We ran r2SCAN-D4//ωB97X-D3(BJ) on gaseous AlH(NCO) (name: hydrido(isocyanato)aluminium) (remark: not checked against measurements) and found that its vertical ionization energy is 8.25 eV, its adiabatic ionization energy is 7.45 eV, its vertical electron affinity is 1.03 eV, its adiabatic electron affinity is 1.42 eV and its anion vertical detachment energy is 1.78 eV.
When gaseous Sb(OH)3 (name: trihydroxoantimony) is calculated with CCSD(T)//ωB97X-D3(BJ) (remark: not checked against measurements), the vertical ionization energy is 10.50 eV, the adiabatic ionization energy is 9.79 eV, the adiabatic electron affinity is 0.15 eV and the anion vertical detachment energy is 1.87 eV.
We ran r2SCAN-D4//ωB97X-D3(BJ) on gaseous Si(OMe)2 (name: dimethoxosilicon) (remark: not checked against measurements) and found that its vertical ionization energy is 8.90 eV and its adiabatic ionization energy is 8.27 eV.
When gaseous RuH2(CO) (name: carbonyldihydridoruthenium) is calculated with PBE0-D3(BJ)//ωB97X-D3(BJ) (remark: not checked against measurements), the vertical ionization energy is 8.57 eV, the vertical electron affinity is 0.55 eV, the adiabatic electron affinity is 1.02 eV and the anion vertical detachment energy is 2.33 eV.
When gaseous Ga(NEt2) (name: (diethylamido)gallium) is calculated with CCSD(T)//ωB97X-D3(BJ), the vertical ionization energy is 7.86 eV.
When gaseous IrBr3 (name: iridium tribromide) is calculated with r2SCAN-D4//ωB97X-D3(BJ) (remark: not checked against measurements), the vertical ionization energy is 8.86 eV and the vertical electron affinity is 2.91 eV.
When gaseous VBr4 (name: vanadium tetrabromide) is calculated with r2SCAN-D4//ωB97X-D3(BJ) (remark: not checked against measurements; the double hybrid and the other functionals disagree), the vertical ionization energy is 8.35 eV and the adiabatic ionization energy is 8.34 eV.
When gaseous ZnEt(OH) (name: ethyl(hydroxo)zinc) is calculated with r2SCAN-D4//ωB97X-D3(BJ) (remark: not checked against measurements), the vertical ionization energy is 9.60 eV and the adiabatic ionization energy is 9.11 eV.
We ran ωB97M-V//ωB97X-D3(BJ) on gaseous Zr(SiH3)Cl3 (name: trichloro(silyl)zirconium) (remark: not checked against measurements) and found that its vertical ionization energy is 9.66 eV, its adiabatic ionization energy is 8.95 eV, its vertical electron affinity is 1.42 eV, its adiabatic electron affinity is 1.89 eV and its anion vertical detachment energy is 2.27 eV.
We ran CCSD(T)//ωB97X-D3(BJ) on gaseous TiF (name: titanium monofluoride) and found that its vertical ionization energy is 6.96 eV.
We ran r2SCAN-D4//ωB97X-D3(BJ) on gaseous InH3(OH2) (name: aquatrihydridoindium) (remark: not checked against measurements) and found that its vertical ionization energy is 9.62 eV, its adiabatic ionization energy (the cation is in loosely held pieces) is 8.70 eV, its adiabatic electron affinity (the anion is in loosely held pieces) is 0.60 eV and its anion vertical detachment energy (the anion is in loosely held pieces) is 1.76 eV.
We ran ωB97M-V//ωB97X-D3(BJ) on gaseous CuCp(thf) (name: (cyclopentadienyl)(tetrahydrofuran)copper) (remark: not checked against measurements) and found that its vertical ionization energy is 6.93 eV.